Simulation summary

With scalar-relativistic r²SCAN, we obtain for the potassium–barium neutral-atom pair in isolation (lowest of the calculated electronic states) a highest occupied orbital energy (3.25 Å apart) of -2.27 eV, a highest occupied orbital energy (3.5 Å apart) of -2.12 eV and a highest occupied orbital energy (3.75 Å apart) of -2.36 eV.
With scalar-relativistic r²SCAN, we obtain for an isolated pair of neutral Cr and Hf atoms (lowest electronic state found) a highest occupied orbital energy (1.3 Å apart) of -2.87 eV, a highest occupied orbital energy (1.4 Å apart) of -2.49 eV, a highest occupied orbital energy (1.5 Å apart) of -3.55 eV, a highest occupied orbital energy (1.6 Å apart) of -3.24 eV, a highest occupied orbital energy (1.8 Å apart) of -3.40 eV and a highest occupied orbital energy (2 Å apart) of -3.64 eV.
Calculations on the helium–tin neutral-atom pair in isolation (lowest of the calculated electronic states) with scalar-relativistic r²SCAN yield a highest occupied orbital energy (0.35 Å apart) of -6.28 eV, a highest occupied orbital energy (0.4 Å apart) of -6.30 eV, a highest occupied orbital energy (0.45 Å apart) of -6.33 eV, a highest occupied orbital energy (0.5 Å apart) of -6.32 eV, a highest occupied orbital energy (0.6 Å apart) of -6.15 eV and a highest occupied orbital energy (0.7 Å apart) of -5.82 eV.
Calculations on the cobalt–rhodium neutral-atom pair in isolation (lowest of the calculated electronic states) with scalar-relativistic r²SCAN yield a highest occupied orbital energy (0.7 Å apart) of -4.43 eV, a highest occupied orbital energy (0.8 Å apart) of -4.52 eV, a highest occupied orbital energy (0.9 Å apart) of -4.55 eV, a highest occupied orbital energy (1 Å apart) of -4.46 eV, a highest occupied orbital energy (1.1 Å apart) of -4.25 eV and a highest occupied orbital energy (1.2 Å apart) of -3.97 eV.
Calculations on the nickel–tin neutral-atom pair in isolation (lowest of the calculated electronic states) with scalar-relativistic r²SCAN yield a highest occupied orbital energy (1.3 Å apart) of -4.41 eV, a highest occupied orbital energy (1.4 Å apart) of -4.20 eV, a highest occupied orbital energy (1.5 Å apart) of -4.28 eV, a highest occupied orbital energy (1.6 Å apart) of -4.45 eV, a highest occupied orbital energy (1.8 Å apart) of -4.65 eV and a highest occupied orbital energy (2 Å apart) of -4.43 eV.
With scalar-relativistic r²SCAN, we obtain for the scandium–krypton neutral-atom pair in isolation (lowest of the calculated electronic states) a highest occupied orbital energy (1.2 Å apart) of -3.31 eV, a highest occupied orbital energy (1.3 Å apart) of -2.94 eV, a highest occupied orbital energy (1.4 Å apart) of -2.55 eV, a highest occupied orbital energy (1.5 Å apart) of -2.41 eV, a highest occupied orbital energy (1.6 Å apart) of -2.41 eV and a highest occupied orbital energy (1.8 Å apart) of -2.60 eV.
With scalar-relativistic r²SCAN, we obtain for the calcium–antimony neutral-atom pair in isolation (lowest of the calculated electronic states) a highest occupied orbital energy (0.6 Å apart) of -3.71 eV, a highest occupied orbital energy (0.7 Å apart) of -3.13 eV, a highest occupied orbital energy (0.8 Å apart) of -3.52 eV, a highest occupied orbital energy (0.9 Å apart) of -3.77 eV, a highest occupied orbital energy (1 Å apart) of -4.43 eV and a highest occupied orbital energy (1.1 Å apart) of -4.06 eV.
Calculations on the bromine–barium neutral-atom pair in isolation (lowest of the calculated electronic states) with scalar-relativistic r²SCAN yield a highest occupied orbital energy (0.7 Å apart) of -3.10 eV, a highest occupied orbital energy (0.8 Å apart) of -2.53 eV, a highest occupied orbital energy (0.9 Å apart) of -2.29 eV, a highest occupied orbital energy (1 Å apart) of -1.93 eV, a highest occupied orbital energy (1.1 Å apart) of -2.24 eV and a highest occupied orbital energy (1.2 Å apart) of -2.76 eV.
Calculations on the manganese–rubidium neutral-atom pair in isolation (lowest of the calculated electronic states) with scalar-relativistic r²SCAN yield a highest occupied orbital energy (2 Å apart) of -2.79 eV, a highest occupied orbital energy (2.2 Å apart) of -2.52 eV, a highest occupied orbital energy (2.4 Å apart) of -2.22 eV, a highest occupied orbital energy (2.6 Å apart) of -1.98 eV, a highest occupied orbital energy (2.8 Å apart) of -1.82 eV and a highest occupied orbital energy (3 Å apart) of -1.70 eV.
With scalar-relativistic r²SCAN, we obtain for the boron–osmium neutral-atom pair in isolation (lowest of the calculated electronic states) a highest occupied orbital energy (1.1 Å apart) of -4.53 eV, a highest occupied orbital energy (1.2 Å apart) of -4.35 eV, a highest occupied orbital energy (1.3 Å apart) of -4.25 eV, a highest occupied orbital energy (1.4 Å apart) of -4.18 eV and a highest occupied orbital energy (1.5 Å apart) of -5.33 eV.
Calculations on the aluminum–vanadium neutral-atom pair in isolation (lowest of the calculated electronic states) with scalar-relativistic r²SCAN yield a highest occupied orbital energy (0.45 Å apart) of -4.54 eV, a highest occupied orbital energy (0.5 Å apart) of -4.91 eV, a highest occupied orbital energy (0.6 Å apart) of -5.24 eV, a highest occupied orbital energy (0.7 Å apart) of -4.93 eV, a highest occupied orbital energy (0.8 Å apart) of -3.73 eV and a highest occupied orbital energy (0.9 Å apart) of -3.36 eV.
Calculations on an isolated pair of neutral Cu and Sb atoms (lowest electronic state found) with scalar-relativistic r²SCAN yield a highest occupied orbital energy (1.3 Å apart) of -5.24 eV, a highest occupied orbital energy (1.4 Å apart) of -5.48 eV, a highest occupied orbital energy (1.5 Å apart) of -5.65 eV, a highest occupied orbital energy (1.6 Å apart) of -5.56 eV, a highest occupied orbital energy (1.8 Å apart) of -5.36 eV and a highest occupied orbital energy (2 Å apart) of -5.25 eV.